Computed values

D022 VAl3 in I4/mmm | DFT (r2SCAN) | lowest zone-center optical phonon frequency (negative if imaginary): 228.8 cm⁻¹
wurtzite InSb in P63mc, #186, +0.75% uniaxial strain along [0001] | DFT-LDA | lowest zone-center optical phonon frequency (negative if imaginary): 30.69 cm⁻¹